Computed values

Al (Fm-3m), P trapped at a vacancy, P next to 12 Al by r2SCAN (remark: not checked against measurements) → binding energy of interstitial P to the vacancy (positive if they attract, without zero-point energy) 2.73 eV, binding energy of interstitial P to the vacancy (positive if they attract, with zero-point energy) 2.77 eV
titanium nitride Ti2N (P42/mnm, tetragonal), phosphorus trapped by the titanium vacancy, P next to 5 Ti and 1 N, host N displaced off the lattice sites by r2SCAN+rVV10 on rescaled r2SCAN geometries (remark: not checked against measurements; the lowest interstitial has a host atom off its site, which may take a high barrier to reach; in the undisturbed crystal it would dissolve less, bind to vacancies more strongly and perhaps move faster) → binding energy of interstitial P to the vacancy (positive if they attract, without zero-point energy) 1.43 eV, binding energy of interstitial P to the vacancy (positive if they attract, with zero-point energy from r2SCAN) 1.45 eV
tantalum nitride TaN (P-62m, hexagonal), phosphorus trapped by the tantalum vacancy, the lowest of the inequivalent Ta sites, P next to 3 N by PBEsol on rescaled r2SCAN geometries (remark: not checked against measurements; the small cell strains the interstitial, raising its energy; includes the vacancy's move to another kind of site) → binding energy of interstitial P to the vacancy (positive if they attract, without zero-point energy) 4.20 eV, binding energy of interstitial P to the vacancy (positive if they attract, with zero-point energy from r2SCAN) 4.22 eV